We ran r²SCAN+rVV10 on RbTlCl2 (space group P4/mmm) and found that its rubidium 4p occupation number per atom is 6.0, its occupied Rb 4p band center relative to the valence band maximum is -9.62 eV, its thallium 6s occupation number per atom is 1.9, its occupied Tl 6s band center relative to the valence band maximum is -3.66 eV, its thallium 6p occupation number per atom is 0.8 and its chlorine 3p occupation number per atom is 5.6.
We ran r2SCAN on YbTcRhSi2 (space group I-4m2) and found that its ytterbium 5d occupation number per atom is 1.8, its normalized first moment of the occupied Yb 5d projected density of states about EF is -3.93 eV, its ytterbium 4f occupation number per atom is 13.6, its normalized first moment of the occupied Yb 4f projected density of states about EF is -0.60 eV, its technetium 4d occupation number per atom is 6.4 and its normalized first moment of the occupied Tc 4d projected density of states about EF is -2.12 eV.
We ran r2SCAN on orthorhombic Ba₂Pd₅Ge₃ (space group Ibam) and found that its barium 5p occupation number per atom is 6.0, its normalized first moment of the occupied Ba 5p projected density of states about EF is -13.36 eV, its palladium 4d occupation number per atom is 9.4, its normalized first moment of the occupied Pd 4d projected density of states about EF is -3.12 eV, its germanium 4s occupation number per atom is 1.6 and its normalized first moment of the occupied Ge 4s projected density of states about EF is -8.67 eV.
When monoclinic Na₃LaNd₂S₆ (space group C2/m) is calculated with r²SCAN+rVV10, the lanthanum 5d occupation number per atom is 1.8, the lanthanum 4f occupation number per atom is 0.2, the occupied La 4f band center relative to the valence band maximum is -0.79 eV, the neodymium 5d occupation number per atom is 1.8, the sulfur 3p occupation number per atom is 4.9 and the occupied S 3p band center relative to the valence band maximum is -1.26 eV.
We ran r²SCAN+rVV10 on monoclinic K₂HgReCl₈ (space group P2/m) and found that its potassium 3p occupation number per atom is 6.0, its occupied K 3p band center relative to the valence band maximum is -12.58 eV, its mercury 5d occupation number per atom is 9.9, its occupied Hg 5d band center relative to the valence band maximum is -6.50 eV, its rhenium 5d occupation number per atom is 4.9 and its occupied Re 5d band center relative to the valence band maximum is -2.97 eV.
When triclinic C₁₇H₁₄ClCuN₅O₂ (space group P1̄) is calculated with r²SCAN+rVV10, the copper 3d occupation number per atom is 9.3, the occupied Cu 3d band center relative to the valence band maximum is -2.76 eV, the carbon 2p occupation number per atom is 2.6, the occupied C 2p band center relative to the valence band maximum is -5.54 eV, the oxygen 2p occupation number per atom is 4.6 and the occupied O 2p band center relative to the valence band maximum is -3.53 eV.
We ran r2SCAN on tetragonal TiIr₂Pd (space group P4/mmm) and found that its titanium 3d occupation number per atom is 2.8, its normalized first moment of the occupied Ti 3d projected density of states about EF is -2.73 eV, its iridium 5d occupation number per atom is 7.9, its normalized first moment of the occupied Ir 5d projected density of states about EF is -3.22 eV, its palladium 4d occupation number per atom is 9.1 and its normalized first moment of the occupied Pd 4d projected density of states about EF is -4.08 eV.
When tetragonal NiPtPoO₆ (space group P4₂nm) is calculated with r²SCAN+U, the oxygen 2p occupation number per atom is 4.9 and the normalized first moment of the occupied O 2p projected density of states about EF is -3.52 eV.
We ran r2SCAN on monoclinic Ac₂MgSnO₆ (space group P2₁/c) and found that its actinium 6d occupation number per atom is 1.1, its occupied Ac 6d band center relative to the valence band maximum is -2.16 eV, its actinium 5f occupation number per atom is 0.4, its occupied Ac 5f band center relative to the valence band maximum is -1.85 eV, its tin 5s occupation number per atom is 0.5 and its occupied Sn 5s band center relative to the valence band maximum is -6.05 eV.
When trigonal Ba₂SrSi₆O₁₂N₂ (space group P3̄) is calculated with r2SCAN, the nitrogen 2p occupation number per atom is 4.7 and the occupied N 2p band center relative to the valence band maximum is -3.17 eV.
When monoclinic Ca₂ZnSbP (space group P2₁/m) is calculated with r²SCAN+rVV10, the phosphorus 3p occupation number per atom is 4.9 and the occupied P 3p band center relative to the valence band maximum is -2.16 eV.
We ran r2SCAN on HfMn4Ge6 (space group Fmm2) and found that its germanium 4p occupation number per atom is 2.8 and its normalized first moment of the occupied Ge 4p projected density of states about EF is -3.66 eV.